Formula & Space group & Case & Method & Result \\
\hline
rhombohedral CrRh4Ga3 & R-3m, #166 & - & r2SCAN+rVV10 & DOS within ~0.4 eV of E_F 0.422 states/eV per atom; spin polarisation in the vicinity of the Fermi level 57.90 %; highest spin magnetic moment among all atomic sites 3.151 Bohr magnetons \\
tetragonal YCu6Ge2 & P4/mmm, #123 & point defect V_Y⁰, calculated in a cell of 36 atoms & DFT-r2SCAN & DOS within ~0.4 eV of E_F 0.320 states/eV per atom \\
MnAsS4 & - & point defect S_As⁰ in a sheet, calculated in a cell of 36 atoms & DFT-HSE06 & DOS within ~0.4 eV of E_F 0.139 states/eV per atom; spin polarisation in the vicinity of the Fermi level 10.09 %; net spin magnetization integrated over the cell 13.78 Bohr magnetons; highest spin magnetic moment among all atomic sites 3.176 Bohr magnetons \\
rhombohedral Hf6CN5 & R-3, #148 & - & WC & DOS within ~0.4 eV of E_F 0.231 states/eV per atom \\
NbAuAl & P-6m2 & neutral Nb vacancy, 36-atom cell & DFT-HSE06 & DOS within ~0.4 eV of E_F 0.388 states/eV per atom \\
cubic ScAgZn2 & F-43m, #216 & point defect Mg_Ag, 1 of 8 replaced & DFT-r2SCAN & DOS within ~0.4 eV of E_F 0.367 states/eV per atom \\
rhodium & - & point defect Ir_Rh, 1 of 27 replaced & DFT-PBEsol & DOS within ~0.4 eV of E_F 1.345 states/eV per atom \\
La2Ir3PdAl4 & P-4m2 & neutral Al interstitial, 40-atom cell & DFT-PBEsol & DOS within ~0.4 eV of E_F 0.605 states/eV per atom \\